Computed values

PbScAlSnO6 [R3] by SevenNet-0 (machine-learned potential) -> shear modulus (Hill average) 58.26 GPa, Young's modulus (Hill average) 152.7 GPa, elastic constant C11 247.2 GPa, elastic constant C12 112.9 GPa, elastic constant C13 76.24 GPa, elastic constant C33 199.8 GPa
GaInSb2 [P3m1] by PET-OMAD-S (machine-learned potential) -> shear modulus (Hill average) 21.16 GPa, Young's modulus (Hill average) 54.67 GPa, elastic constant C11 71.48 GPa, elastic constant C12 31.98 GPa, elastic constant C13 24.27 GPa, elastic constant C33 89.92 GPa
HgZn7S8 [Pm] by Stillinger-Weber (force field) -> shear modulus (Hill average) 24.77 GPa, Young's modulus (Hill average) 67.51 GPa
KNaMn2Fe2As4 [Cmm2] by SevenNet-0 (machine-learned potential) -> shear modulus (Hill average) 16.86 GPa, Young's modulus (Hill average) 44.75 GPa, highest zone-centre vibration of the computed cell 301.0 cm⁻¹, energy of mixing from KMnFeAs2 and NaMnFeAs2 in the Cmme structure 11.33 meV/atom
InBi2SbS2Te4 [Pm] by LDA -> shear modulus (Hill average) 18.86 GPa, Young's modulus (Hill average) 48.39 GPa, highest zone-centre vibration of the computed cell 206.8 cm⁻¹, Poisson's ratio (Hill average) 0.283
Ti4NbN5 [R-3m] by SevenNet-0 (machine-learned potential) -> shear modulus (Hill average) 118.8 GPa, Young's modulus (Hill average) 311.7 GPa, elastic constant C11 435.5 GPa, elastic constant C12 178.3 GPa, elastic constant C13 225.0 GPa, elastic constant C33 363.7 GPa
PbSn2GeSi8 [Cm] by MACE-MPA-0 (machine-learned potential) -> shear modulus (Hill average) 29.48 GPa, Young's modulus (Hill average) 77.29 GPa, highest zone-centre vibration of the computed cell 389.1 cm⁻¹, energy of mixing from Sn3GeSi8 and Pb3GeSi8 in the Cm structure 2.417 meV/atom
SnGe2SeTe2 [P3m1] by PBEsol -> shear modulus (Hill average) 28.78 GPa, Young's modulus (Hill average) 71.04 GPa, elastic constant C11 100.0 GPa, elastic constant C12 21.71 GPa, elastic constant C13 29.28 GPa
Cd2Mg4SSe2Te3 [Cm] by PET-OMAD-S (machine-learned potential) -> shear modulus (Hill average) 12.92 GPa, Young's modulus (Hill average) 35.11 GPa, highest zone-centre vibration of the computed cell 315.8 cm⁻¹, energy of mixing from Cd6SSe2Te3 and Mg6SSe2Te3 in the Cm structure 12.60 meV/atom
AlMo3 [Immm] by EAM (force field) -> shear modulus (Hill average) 78.29 GPa, Young's modulus (Hill average) 203.3 GPa, Poisson's ratio (Hill average) 0.298, longitudinal speed of sound in a polycrystal 5.798 km/s, transverse speed of sound in a polycrystal 3.108 km/s, elastic Debye temperature 409.0 K
1T-HfSe2 [P-3m1] by PBE+D3(BJ) -> shear modulus (Hill average) 26.83 GPa, Young's modulus (Hill average) 64.52 GPa, elastic constant C11 119.1 GPa, elastic constant C12 22.87 GPa, elastic constant C13 8.59 GPa, elastic constant C33 45.65 GPa
ZnKCsS2O6 [R3m] by SevenNet-0 (machine-learned potential) -> shear modulus (Hill average) 18.01 GPa, Young's modulus (Hill average) 46.57 GPa, highest zone-centre vibration of the computed cell 911.3 cm⁻¹, Poisson's ratio (Hill average) 0.293, longitudinal speed of sound in a polycrystal 4.051 km/s, transverse speed of sound in a polycrystal 2.193 km/s